Within PBEsol, InAlO₃ [Cm] ((001) biaxial strain, ε = -3%) is found to have a lattice constant a of 11.70 Å, a lattice constant b of 3.046 Å, a lattice constant c of 6.002 Å, a density of 5.919 g/cm³, a mean distance to the nearest neighbour of 1.895 Å and a shortest distance from O to its first shell of neighbours of 1.773 Å.
Within PBE, CuBiSe2 [R3m] is found to have a lattice constant a of 4.227 Å, a lattice constant c of 21.58 Å, a density of 6.421 g/cm³ and a mean distance to the nearest neighbour of 2.580 Å.